Calculated properties

- low-cristobalite SiO2(101) carrying 4.9 single (Q³) SiOH groups per 100 Å², reaction O-WCl5* + NH3 → O-WCl4(NH2)* + HCl (co-reactant's ligand exchange; following O-H* + WCl6 → O-WCl5* + HCl; the grafted W is bonded to one O of the surface), computational cell spanning 1.63 nm^2: transition-state theory on HSE06-D3(BJ)//r2SCAN+rVV10 with a ωB97M-V cluster correction (remark: r2SCAN+rVV10 missed its lab check on barriers; this method's largest rise lies between other states) log10 of the rate constant of crossing the barrier in s⁻¹ (from the adsorbed state, 300 °C) 3.9, log10 of the rate constant of crossing the barrier in s⁻¹ (from the adsorbed state, 400 °C) 5.2
- Ge(100)-(2×1) with H-Ge-Ge-H surface dimers, reaction Ge-H* + Zr(NMe2)4 → Ge-NMe2* + ZrH(NMe2)3 (ligand's swap with surface hydrogen), 1.28 nm² simulation cell: transition-state theory on ωB97M-V//r2SCAN+rVV10 (remark: not checked against measurements; the products lie above the transition state) log10 of the rate constant of crossing the barrier in s⁻¹ (from the adsorbed state, 100 °C) 0.2, log10 of the rate constant of crossing the barrier in s⁻¹ (from the adsorbed state, 200 °C) 2.6, log10 of the rate constant of crossing the barrier in s⁻¹ (from the adsorbed state, 300 °C) 4.1, log10 of the rate constant of crossing the barrier in s⁻¹ (from the adsorbed state, 400 °C) 5.2
- β-Si3N4(0001) with 6.0 NH2 and 6.0 NH per nm², reaction N-H* + N-Sn(NMe2)3* → (N)2Sn(NMe2)2* + HNMe2 (later ligand exchange; following N-H* + Sn(NMe2)4 → N-Sn(NMe2)3* + HNMe2; the grafted Sn is bonded to one NH of the surface), 1.50 nm² cell: transition-state theory on HSE06-D3(BJ)//r2SCAN+rVV10 (remark: r2SCAN+rVV10 missed its lab check on barriers; may be largely strain) log10 of the rate constant of crossing the barrier in s⁻¹ (100 °C) -3.6, log10 of the rate constant of crossing the barrier in s⁻¹ (200 °C) -0.2, log10 of the rate constant of crossing the barrier in s⁻¹ (300 °C) 2.1, log10 of the rate constant of crossing the barrier in s⁻¹ (400 °C) 3.6